## β-(In0.125Ga0.875)2O3/β-(Al0.125Ga0.875)2O3 heterostructure grown on β-(Al0.125Ga0.875)2O3(−201)
a dielectric-dependent hybrid + SOC results
electron barrier from the first layer into the second: 0.245 eV
calculated first layer's gap: 4.90 eV
calculated second layer's gap: 5.31 eV

## AlAsSb (Sb fraction 0.25)/AlAs heterostructure grown on In0.5625Al0.4375P(001)
HSE06 + SOC results
electron barrier from the first layer into the second: -0.00129 eV
hole barrier from the first layer into the second: 0.448 eV
calculated first layer's gap: 1.49 eV
calculated second layer's gap: 1.94 eV

## Ba0.5Pb0.5Hf0.25Ti0.75O3/BiSc0.75In0.25O3 heterostructure grown on BiSc0.75In0.25O3(001)
a dielectric-dependent hybrid + SOC results
remark: this method failed a lab check: barrier for electrons
electron barrier from the first layer into the second: 1.01 eV

## K0.5Na0.5TaO3/PbHf0.75Ge0.25O3 on PbHf0.75Ge0.25O3(001)
a dielectric-dependent hybrid + SOC results
remark: this method failed a lab check: barrier for electrons
electron barrier from the first layer into the second: 0.250 eV